Calculated properties

Calculations on Pd5Au (space group P4/mmm) with PET-OMat-S (machine-learned potential) yield a formation energy of 0.0 eV/atom.
Calculations on ScCsTe2 (space group P6_3/mmc) with LDA yield a formation energy of -1.3 eV/atom.
With PBEsol, we obtain for Zn4TeSe3 (space group Cm) a formation energy of -0.5 eV/atom.
With HSE06, we obtain for Y2ScIn3Se6 (space group C2/m) a formation energy of -1.4 eV/atom.